First-principles data

1. Cs2LaBiSe4 (P2/m): r2SCAN shifted to the HSE06 gap+SOC calculated blueshift of the absorption onset from the bandgap 0.27 eV, direct-transition absorption onset at α = 10 × 10⁴ cm⁻¹ 2.43 eV, α_dir(589 nm) 0.92 per μm, photovoltaic efficiency limit of a 0.5 μm film from direct optical transitions 17.4 %